At the ωB97M-V/C-PCM//B3LYP-D4 level, oxidative attack of aqueous ClO⁻ on the Ge–H bond of GeH3-H (3 additional explicit water molecules, 1 M etchant, single-step oxidation) (remark: this method missed its lab check; the change with temperature is unreliable; B3LYP-D4 and ωB97M-V disagree, so the saddle may be misplaced; only the oxidant's O transfer was searched, and its Cl transfer may be much faster; ωB97M-V's barriers for Ge and SiGe are far above those from measured etch rates) shows a log10 of the Eyring rate per bond in s⁻¹ (80 °C, 1 mol/L of etchant) of -7.9. According to ωB97M-V/C-PCM//B3LYP-D4, the aqueous cleavage of the Ga-O bond of Ga(OH)2(H2O)-OSn(OH)3 (a cluster model of an oxide of In, Ga, Zn or Sn, such as IGZO or ITO) by HF (3 further explicit waters, etchant at 1 mol/L, a path on which the metal first binds the new group) (remark: this method missed its lab check; the change with temperature is unreliable; the metal has fewer neighbors than in many solids, so may react far more easily than its film; the metal may hold too few waters; ωB97M-V's barriers on metals are below measured ones; forms with a further bridge, which can be much lower, were left out) has a log10 of the Eyring rate per bond in s⁻¹ (80 °C, 1 mol/L of etchant) of 7.7. At the PBE0-D3(BJ)/SMD//B3LYP-D4 level, the reaction of F⁻(aq) with the low-k SiOCH model cluster Si(CH3)2(OH)-OSi(OH)3 that breaks the Si–O bond (associative pathway, 3 additional explicit waters, etchant concentration 1 mol/L) (remark: this method missed its lab check; the change with temperature is unreliable) shows a log10 of the Eyring rate per bond in s⁻¹ (80 °C, 1 mol/L of etchant) of -0.3. According to PBE0-D3(BJ)/SMD//B3LYP-D4, the aqueous oxidation of the Ge-Ge bond of GeH2(OH)-GeH3 (a cluster model of germanium) by H2O2 with HF (3 further explicit waters, etchant at 1 mol/L, its parts already together, multistep oxidation) (remark: this method missed its lab check; the change with temperature is unreliable; ωB97M-V's barriers for Ge and SiGe are far above those from measured etch rates) has a log10 of the Eyring rate per bond in s⁻¹ (80 °C, 1 mol/L of preassociated etchant) of -4.6. According to LC-ωPBE-D3(BJ)/SMD//B3LYP-D4, Si–Ge bond cleavage in Si(GeH3)(OH)F-GeH3 (a cluster model of SiGe) by F⁻ in aqueous solution (associative pathway, 3 additional explicit waters, etchant concentration 1 mol/L) (remark: this method missed its lab check; the change with temperature is unreliable; ωB97M-V's barriers for Ge and SiGe are far above those from measured etch rates) has a log10 of the Eyring rate per bond in s⁻¹ (80 °C, 1 mol/L of etchant) of 3.2. According to r2SCAN-D4/SMD//B3LYP-D4, the reaction Si(CH2CH2CF3)(CH3)2-OSiH3 + OH⁻ (aqueous Si–O cleavage, cluster model for silylated oxides or low-k films) (associative pathway, 3 additional explicit waters, etchant concentration 1 mol/L) (remark: this method missed its lab check; the change with temperature is unreliable) has a log10 of the Eyring rate per bond in s⁻¹ (80 °C, 1 mol/L of etchant) of 0.7. At the LC-ωPBE-D3(BJ)/SMD//B3LYP-D4 level, rupture of the Hf-O bond in Hf(OH)3-OZr(OH)3, a doped or mixed HfO2 cluster model, by HCl (aq) (via initial addition of the incoming ligand to the metal, 1 M etchant as a preformed complex, 3 added explicit waters) (remark: this method missed its lab check; the change with temperature is unreliable; the metal has fewer neighbors than in many solids, so may react far more easily than its film; the metal may hold too few waters; ωB97M-V's barriers on metals are below measured ones; forms with a further bridge, which can be much lower, were left out) shows a log10 of the Eyring rate per bond in s⁻¹ (80 °C, 1 mol/L of preassociated etchant) of 4.2. According to r2SCAN-D4/SMD//B3LYP-D4, the breaking of the silicon-silicon bond in SiH(SiH3)2-SiH3 (a molecular model of silicon) by HF under aqueous conditions (microsolvated with 1 extra H2O, 1 mol·L⁻¹ etchant, associative (via adduct)) (remark: this method missed its lab check; the change with temperature is unreliable) has a log10 of the Eyring rate per bond in s⁻¹ (80 °C, 1 mol/L of etchant) of -12.0.